{"compound": "niobium aluminum nitride NbAlN₂", "space_group": "P3m1", "method": "HISS+SOC", "average DOS within approximately ±0.2 eV of the Fermi level [states/eV per atom]": 0.372, "mean Fermi velocity ⟨vF⟩ [10⁵ m/s]": 3.094}
{"compound": "barium chromium fluoride BaCrF₆", "space_group": "R3̄m", "system": "pressurized to 8 GPa", "method": "SOGGA11", "average DOS within approximately ±0.2 eV of the Fermi level [states/eV per atom]": 0.975, "spin polarization near the Fermi level [%]": 100, "highest spin moment of any atom [μB]": 1.917}
{"compound": "Co4Ti3Fe", "space_group": "Im-3m", "system": "on the lattice of Co4Mn3Fe", "method": "DFT (PBEsol)", "average DOS within approximately ±0.2 eV of the Fermi level [states/eV per atom]": 1.330, "spin polarization near the Fermi level [%]": -53.02, "highest spin moment of any atom [μB]": 2.252}
{"compound": "palladium iridium germanide PdIrGe", "space_group": "P4/nmm", "method": "DFT-LDA", "average DOS within approximately ±0.2 eV of the Fermi level [states/eV per atom]": 0.693}
{"compound": "Ag5Cu3", "space_group": "P4/mmm", "system": "+1.5% uniaxial strain along [110], other dimensions held", "method": "rMS-RPBEl", "average DOS within approximately ±0.2 eV of the Fermi level [states/eV per atom]": 0.279}
{"compound": "Nb2AgC", "space_group": "R-3m", "method": "r2SCAN meta-GGA", "average DOS within approximately ±0.2 eV of the Fermi level [states/eV per atom]": 0.479, "mean Fermi velocity ⟨vF⟩ [10⁵ m/s]": 4.646}
{"compound": "ruthenium lead phosphide RuPb₄P₄", "space_group": "P1", "method": "DFT (PBEsol)", "average DOS within approximately ±0.2 eV of the Fermi level [states/eV per atom]": 0.238}
{"compound": "SrAu2CuGe", "space_group": "Imm2", "method": "r²SCAN+SOC", "average DOS within approximately ±0.2 eV of the Fermi level [states/eV per atom]": 0.398}